Simulation summary

Formula & Case & Theory & Remark & Dissociation energy at 0 K [eV] \\
\hline
the gas-phase dissociation AsOCl⁻ → AsO⁻ + Cl & - & ωB97M-V//ωB97X-D3(BJ) & not checked against measurements & 3.87 \\
gas-phase dissociation Al(CH2tBu)Cl2⁺ → AlCl2 + CH2tBu⁺ (rearranged) & - & ωB97M-V//ωB97X-D3(BJ) & not checked against measurements & 0.73 \\
gas-phase reaction GaH$_2$(PH$_3$)⁻ → GaH$_2$⁻ + PH$_3$ & - & ωB97M-V//ωB97X-D3(BJ) & not checked against measurements & 0.21 \\
gas-phase reaction IrH(PF$_3$)$_3$⁻ → IrH(PF$_3$)$_2$⁻ + PF$_3$ & - & ωB97M-V//ωB97X-D3(BJ) & not checked against measurements & 2.19 \\
the gas-phase dissociation FeF2(CO)2⁺ → FeF2(CO) + CO⁺ & - & ωB97M-V//ωB97X-D3(BJ) & not checked against measurements; a ground state's spin is unsure & 5.40 \\
gas-phase unimolecular decomposition of the SeH(NCO) cation to the SeH cation and neutral NCO & - & ωB97M-V//ωB97X-D3(BJ) & not checked against measurements & 3.09 \\
gas-phase dissociation Rh(acac)(chd)⁻ → Rh(chd)⁻ + acac & acac: acetylacetonato, chd: 1,3-cyclohexadiene & ωB97M-V//ωB97X-D3(BJ) & not checked against measurements & 4.29 \\
the gas-phase dissociation BH3(CO)⁺ (rearranged) → BH3 + CO⁺ & - & ωB97M-V//ωB97X-D3(BJ) & not checked against measurements & 4.72 \\